When a (0001)-oriented Ti3As2S6 surface (R-3m, #166) is calculated with the study of adsorption in BEEF-vdW (on RPBE's structures), the standard deviation of the hydrogen adsorption energy over the BEEF-vdW ensemble is 0.10 eV.